| Formula | Space group | Functional | Result |
|---|---|---|---|
| monoclinic SnCd₅S₂Te₄ | Cm | HSE06 | computed band gap 0.00 eV |
| In3CrNi2O6 | C2/m | r²SCAN | density of states within about 0.4 eV of the Fermi level 0.363 states/eV per atom; spin polarisation near the Fermi level 92.15 %; highest zone-centre vibration of the computed cell 551.7 cm⁻¹; largest spin moment on one atom 2.297 μB; energy of mixing from InCrO2 and InNiO2 in the R-3m structure -8.572 meV/atom |